Simulation summary

crystal	symmetry	system	theory	remark	result
trigonal TaWSe3Te	P3m1	-	rVV10	-	lowest optical phonon at the zone centre (negative if imaginary) 18.47 cm⁻¹
orthorhombic Fe-Rh-Pt compound FeRhPt4	Amm2	lattice parameters set to FeRhNi4 values	PBEsol	-	lowest optical phonon at the zone centre (negative if imaginary) 143.3 cm⁻¹
In4Al2NSbAs4	Pm	+1% uniaxial strain along [100]	PBEsol	-	lowest optical phonon at the zone centre (negative if imaginary) 33.21 cm⁻¹
tetragonal ordered Mg0.25Hg0.25Zn0.5Se	P-4m2	-	PBEsol	-	lowest optical phonon at the zone centre (negative if imaginary) 29.09 cm⁻¹
Mg2Zn2SeTe3	P-4m2	+2.25% shear strain between [100] and [001]	PBEsol	-	lowest optical phonon at the zone centre (negative if imaginary) 36.79 cm⁻¹; mean electronic relative permittivity 6.876; long-wavelength refractive index (mean over directions) 2.622
trigonal V3S5Se	P3m1	lattice parameters set to Mo3S5Se values	rVV10	-	lowest optical phonon at the zone centre (negative if imaginary) 19.53 cm⁻¹
orthorhombic ordered In0.25Al0.75P0.75Sb0.25	Pmm2	+3% biaxial strain parallel to (001)	LDA	-	lowest optical phonon at the zone centre (negative if imaginary) 64.46 cm⁻¹
trigonal Sn2As2Te5	P-3m1	+1% biaxial strain parallel to (0001)	rVV10	-	lowest optical phonon at the zone centre (negative if imaginary) -48.33 cm⁻¹
monoclinic Ta-Pt compound TaPt5	C2/m	-	r2SCAN	-	lowest optical phonon at the zone centre (negative if imaginary) 98.07 cm⁻¹
SrAsH	R3m	-	PET-OMat-S (machine-learned potential)	-	lowest optical phonon at the zone centre (negative if imaginary) 108.5 cm⁻¹
KSiH3	P21/m	-	LDA	-	lowest optical phonon at the zone centre (negative if imaginary) 76.90 cm⁻¹
AlB2-type NbB2	P6/mmm	+1.6% biaxial strain parallel to (10-10)	PBEsol	-	lowest optical phonon at the zone centre (negative if imaginary) 398.3 cm⁻¹
orthorhombic AlBP2	Pmn21	+1.5% uniaxial deformation along [100]	r2SCAN	-	lowest optical phonon at the zone centre (negative if imaginary) 113.1 cm⁻¹; mean lattice thermal conductivity at 300 K 62.34 W/(m K); mean lattice thermal conductivity at 300 K with a single isotope of each element 63.10 W/(m K)
NbMoSi4	C2/m	at 3 GPa	r2SCAN	-	lowest optical phonon at the zone centre (negative if imaginary) 203.2 cm⁻¹
rhombohedral potassium calcium indium bromide (KCa2InBr6)	R3	-	MACE-MPA-0 (machine-learned potential)	-	lowest optical phonon at the zone centre (negative if imaginary) 39.10 cm⁻¹
triclinic AlBrI2	P-1	-	LDA	-	lowest optical phonon at the zone centre (negative if imaginary) 22.44 cm⁻¹
Sc3AlN4	I4/mmm	-	PBEsol	-	lowest optical phonon at the zone centre (negative if imaginary) 91.75 cm⁻¹
beta-BaZrF6	-	-	PET-OMat-S (machine-learned potential)	-	lowest optical phonon at the zone centre (negative if imaginary) 26.41 cm⁻¹
YFe2GeSi	I4mm	-0.75% biaxial strain in the (001) plane	r2SCAN	doubtful: it relaxed to a cell whose proportions differ from the given one's by over 8%	lowest optical phonon at the zone centre (negative if imaginary) 135.9 cm⁻¹
RbAlPH	P63mc	+3% biaxial strain in the (0001) plane	LDA	-	lowest optical phonon at the zone centre (negative if imaginary) 66.38 cm⁻¹
orthorhombic Rh3Pd3Zn3InGa2	Cmm2	under an applied pressure of 4 GPa	PBEsol	-	lowest optical phonon at the zone centre (negative if imaginary) 60.68 cm⁻¹
tetragonal Ag-Cu compound AgCu	P4/mmm	-	EAM (force field)	-	lowest optical phonon at the zone centre (negative if imaginary) 144.1 cm⁻¹
tetragonal Mg-Sc-Ta compound MgScTa	I4mm	-	PET-MAD-S 1.6 (machine-learned potential)	-	lowest optical phonon at the zone centre (negative if imaginary) 153.4 cm⁻¹
TaMo2Si6	C222	-	PBEsol	-	lowest optical phonon at the zone centre (negative if imaginary) 156.3 cm⁻¹; electron-phonon coupling constant λ 0.269; electrons' mean free path at 300 K 7.090 nm